[r2SCAN+rVV10] NaAuGeTe₃ (P2₁/m): g(EF) = 0.18 per eV per atom
[r2SCAN+rVV10] RbLi₂AgBr₄ (I4̄2m): valence-band separation Ev1 − Ev2 = 0.00 eV
[r2SCAN+rVV10] C8H8Br2O (P21): E_above_hull = 166 meV atom⁻¹, cohesion energy = 4.68 eV per atom, calculated density = 2.19 g/cm³
[r2SCAN+rVV10] BaAg2(CO3)2 (P-3): electron occupation of the 2p subshell per oxygen atom = 4.9, band center ε_2p − E_VBM of occupied O states = -3.65 eV
[r2SCAN+U] cubic perovskite lanthanum titanium trioxide: average Bader volume of La = 18.5 Å3, average Bader volume of Ti = 7.0 Å3, average Bader volume of O = 12.0 Å3
[r2SCAN+U] CeZnB5O10 (P21/c): net spin moment = 0.06 Bohr magnetons per atom
[HSE] La₂AgCuO₂Se₂ (P4̄m2): calculated Eg (direct) = 2.36 eV, calculated energy gap including spin-orbit interaction = 2.29 eV
[r²SCAN] Au₃SiBi (Pmn2₁): Au 5d PDOS at EF (states/eV/Au atom) = 0.050, Si 3p PDOS at EF (states/eV/Si atom) = 0.20, Bi 6s PDOS at EF (states/eV/Bi atom) = 0.008, Bi 6p PDOS at EF (states/eV/Bi atom) = 0.41
[r²SCAN] Y₅Pd₄Ge₆ (Immm): imaginary part of the interband dielectric function at 0.5 eV = 34, imaginary part of the interband dielectric function at 0.75 eV = 26, imaginary part of the interband dielectric function at 1 eV = 22, imaginary part of the interband dielectric function at 1.25 eV = 18, imaginary part of the interband dielectric function at 1.5 eV = 16, imaginary part of the interband dielectric function at 2 eV = 18
[r²SCAN] LaZn₂Si₂ (P4/mmm): absorption cross section per unit volume of a small sphere in water from 400 to 700 nm = 12 μm²/μm³, absorption cross section per unit volume of a small sphere in water from 700 to 1350 nm = 4.7 μm²/μm³
[r²SCAN] Ca₂GaGe₃ (Cm): minimum Ga–Ge interatomic distance = 2.56 Å, distance between nearest germanium atoms = 2.63 Å, minimum Ca–Ge interatomic distance = 3.10 Å
[r²SCAN] CsC₃ON₃ (P2₁/c): electron occupation of the 5p subshell per cesium atom = 6.0, band center ε_5p − E_VBM of occupied Cs states = -7.26 eV, electron occupation of the 2p subshell per carbon atom = 2.2, band center ε_2p − E_VBM of occupied C states = -5.42 eV, electron occupation of the 2p subshell per oxygen atom = 4.4, band center ε_2p − E_VBM of occupied O states = -3.67 eV